Computed values

According to HSE06, Eu4H9 (europium hydride) (I4/mmm) has a density of 5.78 g/cm^3 and a decomposition energy (negative if stable) of 64 meV per atom.
According to r²SCAN, ZnIn2O4 (zinc indium oxide) (P4_122) has a density of 6.75 g/cm^3, a decomposition energy (negative if stable) of 60 meV per atom and an atomization energy per atom of 4.25 eV atom⁻¹.
At the r2SCAN+rVV10 level, PbInTe2 (lead indium telluride) (R-3m) shows a density of 7.53 g/cm^3, a decomposition energy (negative if stable) of 59 meV per atom, an atomization energy per atom of 3.07 eV atom⁻¹ and an electronic DOS g(EF) of 0.43 per eV per atom.
According to r²SCAN, BaTa2O6 (barium tantalum oxide) (Pbam) has a density of 7.93 g/cm^3, a decomposition energy (negative if stable) of -47 meV per atom and an atomization energy per atom of 7.17 eV atom⁻¹. In experiments on BaTa2O6 (hexagonal, P6/mmm), the density is 7.65 g/cm³ (experimental density).
According to r²SCAN, Ca3Nb3B12F (P-62m) (non-spin-polarized) has a density of 4.55 g/cm^3, an atomization energy per atom of 5.94 eV atom⁻¹ and an electronic DOS g(EF) of 0.325 per eV per atom.
According to r²SCAN, LaCrO3 (R-3c) has a density of 6.78 g/cm^3, a decomposition energy (negative if stable) of -126 meV per atom and an atomization energy per atom of 6.37 eV atom⁻¹. Experimentally, LaCrO3 (perovskite, Pnma) has a density of 6.74 g/cm³.
According to r2SCAN+rVV10, Rb3Sb2Cl9 (Pnma) has a density of 3.19 g/cm^3, a decomposition energy (negative if stable) of 8 meV per atom and an atomization energy per atom of 3.07 eV atom⁻¹.
According to r²SCAN, Ag2MgGeS4 (I-4) has a density of 4.10 g/cm^3, a decomposition energy (negative if stable) of 2 meV per atom and an atomization energy per atom of 3.53 eV atom⁻¹.
According to r2SCANh, Ti15TaS32 (titanium tantalum sulfide) (R-3m) has a density of 3.39 g/cm^3 and a decomposition energy (negative if stable) of 14 meV per atom.
According to r²SCAN, SiSeS (P21/c) has a density of 2.87 g/cm^3, a decomposition energy (negative if stable) of 8 meV per atom and an atomization energy per atom of 4.02 eV atom⁻¹. In the lab, SiSeS (phase not stated) shows a density of 2.63 g/cm³ (orthorhombic, shock-synthesised).
According to r²SCAN, PuNi2Ga (Pmma) has a density of 11.04 g/cm^3, a decomposition energy (negative if stable) of 1 meV per atom, an atomization energy per atom of 4.28 eV atom⁻¹ and an electronic DOS g(EF) of 0.61 per eV per atom.
According to r2SCAN+D4, Nb3Te2 (I4/mmm) has a density of 7.78 g/cm^3, a decomposition energy (negative if stable) of 2 meV per atom and an electronic DOS g(EF) of 0.51 per eV per atom.